DFT results

orthorhombic ordered In0.5Ga0.5Se (Pmma), Hg(In) defect, on 1 of 8 sublattice sites
functional: r2SCAN+D3(BJ)
lattice parameter a: 16.33 Å
cell parameter along the b axis: 3.902 Å
c lattice constant: 6.806 Å
average distance from the impurity site to the 4 nearest atoms: 2.660 Å
lattice volume change on a per-atom basis: -1.159 %

Sr2GeS4 (P21/m), Ca substituting for Sr (site 2 of 2), 1 in 8
functional: GGA-PBEsol
lattice parameter a: 6.639 Å
cell parameter along the b axis: 6.611 Å
c lattice constant: 8.094 Å
average distance from the impurity site to the 6 nearest atoms: 2.946 Å
lattice volume change on a per-atom basis: -0.951 %